Calculated properties

Crystal, Space group, Case, Functional, Remark, Smallest-magnitude principal value of the ²⁹Si hyperfine tensor [MHz], Median-magnitude eigenvalue of A(²⁹Si) [MHz], Silicon-29 hyperfine interaction along the principal axis of strongest coupling [MHz]
diamond cubic Si, Fd-3m, "interstitial H, charge 0, spin 1/2, about D3d symmetry, nucleus: Si with 4 Si at 2.35 to 2.36 Å, 4.46 Å from the atom with the most spin, mean of 6 alike", DFT-HSE06, this charge is never the stable one; probably depends on the cell's size; the isotropic part lacks core polarization, -7.87, -7.99, -8.66
alpha-quartz SiO2, P3221, "Al on Si's site next to N on O's site, charge +1, spin 1/2, about C1 symmetry, nucleus: Si with 3 O at 1.59 to 1.63 Å and 1 N at 1.82 Å, 1.82 Å from the atom with the most spin", DFT-HSE06, the isotropic part lacks core polarization, 17.7, 20.6, 21.6
4H-SiC, -, "manganese at the silicon position (MnSi), 4H polytype, charge -1, spin 2, on the quasi-cubic site of Si, about Cs symmetry, nucleus: Si with 4 C at 1.83 to 1.90 Å, 3.09 Å from the atom with the most spin, mean of 2 alike, the lower in isotropic coupling's size of 2 such", DFT-HSE06, the isotropic part lacks core polarization, -5.09, -5.44, -6.96
beta-Si3N4, P63/m, "interstitial Fe, charge -2, spin 1, about Cs symmetry, nucleus: Si with 4 N at 1.80 to 1.82 Å and 1 Fe at 2.42 Å, 2.42 Å from the atom with the most spin", DFT-HSE06, the isotropic part lacks core polarization, 49.1, 49.5, 57.7
sinoite (Si2N2O), -, "hydrogen-carbon pair (H_i–C_N), charge -1, spin 1/2, about C1 symmetry, nucleus: Si with 1 O at 1.64 Å, 2 N at 1.73 to 1.74 Å and 1 C at 1.77 Å, 2.21 Å from the atom with the most spin", DFT-HSE06, this charge is never the stable one; the isotropic part lacks core polarization, -5.90, -7.13, -13.2